Calculated properties

Co4Si3Ge5 (space group P-43m) | optB88-vdW (remark: doubtful: it includes the strain energy of another functional's geometry) | enthalpy of mixing ΔH_mix from the Fm3̄m end members CoSi₂ and CoGe₂ 44.19 meV per atom